gas-phase reaction Al(CH3CH(CH3)O)(CH3)2 → Al(CH3)3 + CH3CHO / transition-state theory on r²SCAN-D4//PBE0-D3(BJ) with Lindemann falloff (remark: the same calculation in ωB97M-V missed its lab check on main-group rates; the saddle lies below the separated products) / common logarithm of the gas-phase rate coefficient in s⁻¹ at 300 °C, N₂ pressure 100 Pa 0.1
diffusion of subsurface O toward the Al/Sc-terminated Al₃Sc(111) surface, 1.1 at./nm² of O, subsurface-to-surface migration between the most stable sites, starting depth up to 2.15 Å / RPBE + harmonic transition-state theory on rescaled rev-vdW-DF2 geometries and vibrations (remark: not checked against measurements) / log₁₀[k(200 °C)/s⁻¹] 9.1 / log₁₀[k(300 °C)/s⁻¹] 9.8 / log₁₀[k(400 °C)/s⁻¹] 10.2
inward transport of oxygen atoms at the (100)-oriented copper surface, 1.7 O atoms/nm², from the lowest-energy site within 2.15 Å below the surface to the lowest-energy site at a depth of 2.15–4.3 Å / rev-vdW-DF2 + harmonic transition-state theory / log₁₀[k(200 °C)/s⁻¹] 9.8 / log₁₀[k(300 °C)/s⁻¹] 10.3 / log₁₀[k(400 °C)/s⁻¹] 10.7
outward hopping of atomic O at the Rh(100) facet, O adlayer at 10.4 at./nm² (6 at./cell), only the most weakly held atom starting below the surface, from its energetically preferred site within a depth of 2.15 Å to its preferred surface site / BEEF-vdW + harmonic transition-state theory on rescaled rev-vdW-DF2 geometries and vibrations (remark: not checked against measurements; the layer reconstructs the surface, and other reconstructions may be lower) / log₁₀[k(200 °C)/s⁻¹] 10.0 / log₁₀[k(300 °C)/s⁻¹] 10.5 / log₁₀[k(400 °C)/s⁻¹] 10.9